Task: estimate the HSE06 on r2SCAN geometries result for a knocked-on boron atom in B1 N1 (hexagonal BN structure, bonded to 3 N, 192-atom cell at 0 K, at r2SCAN+rVV10's lattice, kicked about 3° off [0001], 88° from pointing at a bonded neighbour, on a line that passes 0.2 Å from the N atom 3.2 Å ahead, one trajectory after a recoil of 39.1 eV) (remark: not checked against measurements).
Answer: max. PE over trajectory frames (perfect lattice taken as zero) 30.41 eV

Q: What does r2SCAN give for an In atom (bonded to 5 O at 2.05 to 2.16 Å) in amorphous In-Ga-Zn-O (In:Ga:Zn = 2:1:1) (melt-quench model no. 8, without defects) (remark: such values missed their lab check, which had only other elements; a learned potential made the glass)?
A: The ¹¹⁵In NQCC (C_Q) is 202 MHz and the EFG asymmetry parameter η is 0.33.

Q: What does LAK on r2SCAN geometries give for Mg-substituted InSb (F-43m, 3.12% Mg occupancy on the In site, 4.5×10²⁰ cm⁻³) (periodic doping, neutral charge state, lattice vectors held at pristine r2SCAN+rVV10 values, SOC off) (remark: the same calculation in HSE06 missed its lab check)?
A: The calculated ΔE_g on doping (host-like band edges) is 0.054 eV.

Task: estimate the HSE06 on r2SCAN geometries result for an In atom (bonded to 5 O; 3.90 Å from the defect) at an O vacancy (charge 0; the missing O was bonded to 2 In and 1 Ga; nearest metals In at 1.7 Å, Ga at 1.9 Å, In at 2.4 Å, In at 3.4 Å and In at 3.4 Å) in indium gallium oxide (amorphous, 2 In per 1 Ga) (remark: such values missed their lab check, which had only other elements; a learned potential made the glass; it may ionize in a larger cell).
Answer: ¹¹⁵In NQCC (C_Q) 378 MHz

Q: What does rev-vdW-DF2 give for diffusion of the interstitial N along the coincidence interface of Al-terminated θ-CuAl2(001) with two sheets of graphene (coincidence lattice of 3:20 surface meshes, azimuthal rotation 15°, graphene strained by 3.5% and -0.4%) (remark: the same calculation in r2SCAN missed its lab check; an idealized interface)?
A: The barrier height for diffusive migration along [010] is 1.25 eV, the barrier height for diffusive migration along [1̄00] is 1.25 eV, the excess migration barrier over bulk for the easiest direction is -0.28 eV and the migration barrier in the easiest direction minus the bulk's, plus the segregation energy is -0.08 eV.

Task: estimate the HSE06 result for the (Si_In–Hᵢ) defect complex in In1 P1 (charge +1, spin 1/2, about C3v symmetry, nucleus: In with 4 P at 2.54 to 2.55 Å, 2.55 Å from the atom with the most spin, mean of 3 alike) (remark: this charge is never the stable one; the isotropic part lacks core polarization).
Answer: isotropic part of the ¹¹⁵In hyperfine interaction -43.1 MHz and ¹¹⁵In dipolar hyperfine coupling T (A∥ = A_iso + 2T) -1.55 MHz

Task: estimate the r2SCAN+rVV10 result for an N atom (bonded to 2 C and Hf; one of 2 alike) of intact adsorbed Hf(NEtMe)4 on (110) surface of molybdenum with a 2×1 superstructure of oxygen in threefold hollows at half-monolayer coverage (coverage 0.55 × 10¹⁴ cm⁻²) (remark: at best metastable, as a reacted form is lower).
Answer: min. N-C bond distance 1.45 Å, maximum N–C bond length 1.47 Å, N–Hf bond length 2.08 Å and height above the topmost non-hydrogen atom of the adsorbate-free surface 2.8 Å

Q: What does optB88-vdW//rev-vdW-DF2 give for the reaction SiH3Cl* → SiH2Cl* + H* on Si-terminated CoSi2(111) precovered with 2.7 Me-amd per nm² (1.49 nm² cell, Me-amd: N,N'-dimethylacetamidinate) (remark: the same calculation in rev-vdW-DF2 missed its lab check on clean surfaces' barriers; the layer rearranges into a lower form than its reference; the layer has a lower arrangement that the search missed; DFT didn't follow the whole path)?
A: The activation barrier for the back reaction starting from separately adsorbed products is 1.43 eV.

Q: What does r2SCAN+rVV10 give for Pb adatom on free-standing single-layer hexagonal BN with a four-atom vacancy (one N plus its three nearest neighbours) whose 6 rim atoms are singly H-terminated (remark: this method missed its lab check)?
A: The binding energy at the most stable site, relative to the free atom (positive = bound) is 0.67 eV, the E_TS (through-sheet penetration, free atom = 0) is 1.30 eV, the most favorable site energy measured from bulk lead is 2.43 eV, the transition-state energy for passing through the sheet, relative to bulk Pb is 4.40 eV, the most favorable site energy, adatom on the perfect sheet as reference is -0.14 eV and the energy of the penetration transition state referenced to the adatom on the pristine sheet is 1.83 eV.

Q: What does r2SCAN on HSE06 geometries give for the (Ca_Ga–In_Ga) defect complex in Ga1 N1 (+1 charge state, spin-1, near-Cs symmetry)?
A: The spin population summed over all Ca atoms is 0.07 electrons, the spin population summed over all Ga atoms is -0.06 electrons, the spin population summed over all In atoms is 0.00 electrons and the spin population summed over all N atoms is 1.99 electrons.

Task: estimate the r2SCAN result for an O atom (bonded to 2 In and 1 Ga; 2.60 Å from the defect) at an O vacancy with one H 3.0 Å away (charge +1; as H on metal; the missing O was bonded to 2 In and 2 Ga; the metals nearest to the vacant site are In at 2.2 Å, Ga at 2.4 Å, Ga at 2.4 Å, In at 2.8 Å and Ga at 3.4 Å) in indium gallium oxide (amorphous, 1 In per 1 Ga) (remark: such values missed their lab check; a learned potential made the glass).
Answer: ¹⁷O quadrupole coupling constant (C_Q) 5.68 MHz and EFG asymmetry parameter η 0.08

Task: estimate the ωB97X-D3(BJ) result for the transition state of the gas-phase protolysis WCl5 + H2O2 → W(OOH)Cl4 + HCl (doublet path).
Answer: length of the developing hydrogen–chlorine bond 1.43 Å and Mayer's bond order for the nascent hydrogen-chlorine bond 0.67

Task: estimate the ωB97M-V/SMD//B3LYP-D4 result for the aqueous cleavage of the Si-Si bond of SiH(OSiH3)2-SiH3 (a cluster model of silicon's native oxide) by HF with H3O⁺ (1 M pre-complexed etchant, +3 explicit H2O, associative route) (remark: this method missed its lab check).
Answer: Gibbs free energy of association of the separated reactants into the reactant complex at 25 °C 37.7 kJ/mol, G_rel of the 1st TS (Si–F formation with 2-fold H transfer, 25 °C, separated reactants as reference) 65.6 kJ/mol, free energy ΔG of the reaction intermediate referenced to infinitely separated reactants (adduct, 25 °C) 61.1 kJ/mol, ΔG(separated reactants → TS2) at 25 °C (H transfer with Si–Si bond breaking) 116.1 kJ/mol and Gibbs free energy change from the separated reactants to the product complex at 25 °C -111.5 kJ/mol

Task: estimate the rev-vdW-DF2//r2SCAN+rVV10 result for the reaction C2H5* → H* + C2H4(g) (β-hydride elimination; the group's β H atom goes to a surface Sb atom that is bonded to its site) at two bonded surface atoms (Al-C2H5 and bare Sb) on otherwise clean AlSb(110) surface (1.61 nm² surface cell) (remark: not checked against measurements).
Answer: overall reaction energy, products separated 1.93 eV, reaction energy, final state = products on the surface before desorption 1.40 eV and desorption energy of the gaseous product 0.54 eV

Q: What does G0W0@ωB97X-D3(BJ)//ωB97X-D3(BJ) give for gaseous Cd(OH) (name: hydroxocadmium) (remark: not checked against measurements)?
A: The ionization energy of occupied level 1, counted from the highest, degenerate levels grouped is 8.3 eV, the ionization energy of occupied level 2, counted from the highest, degenerate levels grouped is 10.2 eV, the ionization energy of occupied level 3, counted from the highest, degenerate levels grouped is 10.4 eV, the ionization energy of occupied level 4, counted from the highest, degenerate levels grouped is 11.3 eV, the ionization energy of occupied level 5, counted from the highest, degenerate levels grouped is 14.3 eV and the ionization energy of occupied level 6, counted from the highest, degenerate levels grouped is 18.2 eV.

Q: What does HSE06 on r2SCAN+rVV10 geometries give for Pca2₁ ZrO₂ with Y on 9.38% and V on 9.38% of the cation sites (zero stress, single Zr₂₆Y₃V₃O₆₄ SQS cell, homogeneous polarization switching with polar and spacer layers interchanged) (remark: the polar phase is strongly distorted)?
A: The calculated energy gap (at the transition state) is 3.61 eV.

Task: estimate the HISS result for substitutional N on the O site in amorphous Ga-Zn-O (Ga:Zn = 1:1) (O site originally coordinated by two Ga at 1.85 and 1.89 Å and two Zn at 2.12 and 2.25 Å) (remark: a learned potential made the glass; not checked against measurements, and a related check on crystals missed; a single hole may be bound too weakly; one site in one model).
Answer: U_eff 0.63 eV

Q: What does binary-encounter-Bethe (BEB) theory on G0W0 levels//ωB97X-D3(BJ) give for gaseous Et2S (name: diethyl sulfide) (remark: not checked against measurements)?
A: The electron ionization (EI) cross-section peak energy is 68 eV.

Q: What does HSE06 (relaxed in HSE06) give for chlorine substituting for oxygen in amorphous InGaZnO₄ with a low density of 5.24 g/cm³ (Fermi level at the conduction-band minimum, relative to ½Cl₂ and ½O₂) (remark: a learned potential made the glass; not checked against measurements)?
A: The root-mean-square deviation of the formation energy from its site average, charge +1 is 0.26 eV.

Q: What does r2SCAN give for an O atom (bonded to 2 In and 1 Zn; 3.57 Å from the defect) at an O vacancy holding two H (charge +2; as one H on metal and a hydroxyl; the missing O was bonded to 2 In and 1 Ga; nearest metals Ga at 1.7 Å, In at 2.3 Å, In at 2.9 Å, In at 3.3 Å and Zn at 3.4 Å) in amorphous In-Ga-Zn oxide (In:Ga:Zn = 3:1:1) (remark: such values missed their lab check; a learned potential made the glass; includes a lasting rearrangement of the glass)?
A: The ¹⁷O quadrupole coupling constant (C_Q) is 5.59 MHz and the EFG asymmetry parameter η is 0.56.

Task: estimate the HSE06 on r2SCAN geometries result for a Zn atom (bonded to 4 O; 3.05 Å from the defect) at interstitial H (charge +1; as a hydroxyl; nearest metals Zn at 2.4 Å, Zn at 2.4 Å, Zn at 2.6 Å, Zn at 2.6 Å and In at 2.6 Å) in indium zinc oxide (amorphous, 1 In per 3 Zn) (remark: such values missed their lab check; a learned potential made the glass; the sign means little, as η is near 1).
Answer: zinc-67 quadrupolar coupling C_Q 12.6 MHz

Task: estimate the PBEsol with spin–orbit coupling + Landauer transport result for Ru solute at the Σ9 (221)[11̄0] STGB in fcc Ir (substitutional at Ir site, 4.51 solute atoms/nm²) (remark: the same calculation in r2SCAN missed its lab check on pure metals' clean boundaries; may not be converged).
Answer: Δγ_GB (specific resistance change from the clean GB) 0.047 fΩ m², areal resistance 0.719 fΩ m², electron reflection coefficient R (mean) 57.4 % and areal Landauer conductance 0.7983 ×10¹⁵ S/m²

Q: What does r2SCAN-D4/SMD//B3LYP-D4 give for HCl-induced splitting of ScF₂(H₂O)-NHSc(OH)₂(H₂O) (ScN model cluster) at its Sc–N bond under aqueous conditions (pathway with the new ligand coordinating to the metal first, 3 additional explicit waters, preformed etchant complex at 1 mol/L) (remark: this method missed its lab check; the change with temperature is unreliable; the metal has fewer neighbors than in many solids, so may react far more easily than its film; the metal may hold too few waters; ωB97M-V's barriers on metals are below measured ones; forms with a further bridge, which can be much lower, were left out)?
A: The log10 of the Eyring rate constant per bond (s⁻¹) at 80 °C and 1 M preassociated etchant is 5.7.

Task: estimate the scalar-relativistic r2SCAN result for a neutral Os atom interacting with a neutral Hg atom in vacuum (lowest-energy electronic solution found).
Answer: HOMO energy at 1.6 Å -4.34 eV, HOMO energy at 1.8 Å -4.19 eV, HOMO energy at 2 Å -4.61 eV, HOMO energy at 2.2 Å -4.59 eV, HOMO energy at 2.4 Å -4.48 eV and HOMO energy at 2.6 Å -4.41 eV

Task: estimate the B2GP-PLYP-D3(BJ)//ωB97X-D3(BJ) result for the gas-phase ion-pair formation e⁻ + P(NMe2)2 → P(NMe2)⁻ + NMe2⁺ (rearranged) + e⁻ (remark: not checked against measurements).
Answer: thermochemical onset at 0 K 7.90 eV

Q: What does DD-r2SCAN give for Ta migration by the interstitial mechanism in theta-Al2O3 (C2/m) (path: the lowest for long-range travel along one line, charge +2) (remark: a rival form or path lies close; not checked against measurements)?
A: The migration volume (positive if pressure raises the barrier) is 0.2 Å³.

Task: estimate the HSE06-D3(BJ)//r2SCAN+rVV10 result for the reaction O-W(NtBu)2(NMe2)* + H → O-W(NtBu)2(NMeCH2)* + H2 (hydrogen abstraction by a radical; following O-H* + W(NtBu)2(NMe2)2 → O-W(NtBu)2(NMe2)* + HNMe2; the grafted W is bonded to one O of the surface) on α-cristobalite SiO₂(101) surface with 4.9 single silanol groups/nm² (1.63 nm² supercell).
Answer: slab LUMO energy relative to vacuum after the reaction step (any gaseous product removed) -2.09 eV

Q: What does r2SCAN+rVV10 give for the reaction Ge-Ge + HCl → Ge-Cl + H-Ge of one molecule with one Ge-Ge bond in non-crystalline GeSe (at one 2.52 Å bond picked as typical, with the attacked Ge bonded to 4 Ge, and the leaving Ge to 2 Se and 2 Ge at angles of 85°, 114° and 120° to the bond, at the transition state) (remark: a learned potential made the glass; other bonds change too)?
A: The net Bader charge of the germanium atom under attack is 0.26 e, the leaving Ge Bader charge is 0.63 e, the net Bader charge on the reacting molecule's Cl is -0.57 e and the atoms-in-molecules (AIM) net charge of the transferred hydrogen is -0.09 e.

Task: estimate the r2SCAN+rVV10 result for B-La codoped zincblende AlN with 12.5% and 12.5% of the cations replaced, respectively (zero pressure, one Al₃₆B₆La₆N₄₈ SQS).
Answer: V per cation 22.03 Å³

Q: What does harmonic transition-state theory on optB88-vdW//rev-vdW-DF2 give for the reaction SiH2F2* → SiHF2* + H* on Rh(100) (remark: the same calculation in rev-vdW-DF2 missed its lab check on barriers; it probably has a faster way to split; no saddle was found on the path; a reactant or product has no intact minimum)?
A: The base-10 logarithm of the per-site reverse rate constant in s⁻¹ at 300 °C and unit coverages is 1.6.

Q: What does PBEsol on r2SCAN geometries give for an extra Ge atom in organosilicate glass (SiCOH) with one methyl group to each Si (mean over cells' lowest sites) (remark: not checked against measurements; the glass is a bond-switching model)?
A: The trap level E_t − E_v (2+/0) is 1.41 eV.

Q: What does PBE0-D3(BJ)/SMD//B3LYP-D4 give for the attack of aqueous OH⁻ that breaks the Si–Si bond of the Si cluster model SiH₃-SiH₃ (plus 6 explicit H2O, etchant conc. 1 M, proceeding associatively) (remark: this method missed its lab check)?
A: The Gibbs free energy change from the separated reactants to the product complex at 25 °C is -61.3 kJ/mol.